| Formula | Symmetry | System | Functional | Remark | Result |
|---|---|---|---|---|---|
| YScPt2 | Fm-3m | (110) surface, 4.8 Å film | HSE | doubtful: it includes the strain energy of another functional's geometry | surface energy 1.01 J/m² |
| Co2Pt3Ni | P-3m1 | (0001) surface, 19.3 Å film | GGA-PBEsol | - | density of states within about 0.2 eV of the Fermi level 1.147 states/eV per atom; spin polarisation near the Fermi level -58.74 %; largest spin moment on one atom 1.980 μB |
| (001) monoclinic Na₅InS₄ surface | P2₁/m, no. 11 | t_film = 15.6 Å | HISS | doubtful: it includes the strain energy of another functional's geometry | surface energy 0.31 J/m² |
| (010) monoclinic In₃Al₂N₃P₂ surface | Cm, no. 8 | t_film = 7.2 Å | HSEsol | - | ionization potential 5.71 eV |